Simulation summary

According to rigid-ion Morse (force field), TiGeO4 [F-43m] has a softest optical mode frequency at q = 0 (negative if unstable) of 90.14 1/cm. At the PET-MAD-S 1.6 (machine-learned potential) level, TiWRu2 [P4/mmm] shows a softest optical mode frequency at q = 0 (negative if unstable) of 111.4 1/cm. At the DFT-LDA level, Zn2SSe [P3m1] (-1.5% biaxial strain in the (0001) plane) shows a softest optical mode frequency at q = 0 (negative if unstable) of 58.03 1/cm, a mean electronic dielectric constant ε_∞ of 6.665 and a long-wavelength refractive index n_∞ averaged over polarisation directions of 2.582. According to DFT-LDA, Sc2InAlN4 [P2/m] ((001)-plane biaxial strain: -1%) has a softest optical mode frequency at q = 0 (negative if unstable) of 156.8 1/cm, a mean electronic dielectric constant ε_∞ of 8.407 and a long-wavelength refractive index n_∞ averaged over polarisation directions of 2.899.